{"formula": "hafnium niobium oxide (HfNb2O5)", "sg": "P21/c", "xc": "DFT-r2SCAN", "computed electronic band gap [eV]": 0.00}